Simulation summary

ordered Hf₀.₅Zr₀.₅O₂ (space group P2₁/c, monoclinic) by DFT-PBE -> ΔE (vs. P21 phase) 33.92 meV/atom